formula	system	functional	remark	result
amorphous InGaZnO4 quenched at 270 K/ps	Ga atom (neighbours O at 1.81, 1.82, 1.82 and 1.92 Å; nearest metal Zn at 2.89 Å; 2.36 Å from the defect) at interstitial H (charge +1; as a hydroxyl; nearest metals Ga at 2.4 Å, Zn at 2.6 Å, Ga at 2.6 Å, In at 2.7 Å and In at 2.7 Å)	HSE06 ΔSCF on r2SCAN geometries	not checked against measurements; a learned potential made the glass; without the cell's charged background, about 0.2 eV higher per unit of positive charge	Ga 2p XPS binding energy shift vs. the mean over Ga atoms in the defect-free film 0.25 eV
beta-Ga2O3	Nb at the Ga position (Nb_Ga), charge +2, on the Ga site with 6 O at 1.94 to 2.07 Å, atom: Ga with 6 O at 1.91 to 2.16 Å, 3.1 Å from the defect	PBEsol ΔSCF on r2SCAN geometries	such values missed their lab check, which had only other elements	ΔEB(Ga 2p) relative to the same site in the perfect lattice 0.91 eV; Ga 2p BE shift referenced to the mean over Ga sites in the pristine host 0.85 eV